When CMn3Nb3 (space group I41md, #109) is calculated with DFT-r2SCAN, the magnetic moment is 0.32 μB per atom.
When Al9Co2Sr (space group P6/mmm, #191) is calculated with DFT-r2SCAN, the magnetic moment is 0.00 μB per atom.
When GaSiTa3 (space group Cmmm, #65) is calculated with DFT-r2SCAN, the density is 13.30 g/cm³, the energy above competing phases is 22 meV/atom, the cohesive energy is 6.80 eV/atom and the states at Fermi level is 0.29 per eV per atom.
When lithium metaaluminate (space group Pna21, #33) is calculated with DFT-r2SCAN, the bulk modulus is 100 GPa.
When O6ScY3 (space group R-3, #148) is calculated with DFT-r2SCAN, the bulk modulus is 156 GPa.
We ran DD-RSH-CAM with spin-orbit coupling on MoO5Zr (space group C2/c, #15) and found that its theoretical band gap is 5.29 eV.
When Be2MgSe3 (space group Cc, #9) is calculated with derived from diffusion Monte Carlo on cohesion (with LDA's fixed nodes) and from the RPA on formation and cohesion (on r²SCAN's orbitals), the shortfall of the RPA's cohesive energy is 0.16 eV per atom.
We ran DFT-HSE06 on BaRh2Si9 (space group C2/c) and found that its theoretical least direct gap is 0.54 eV.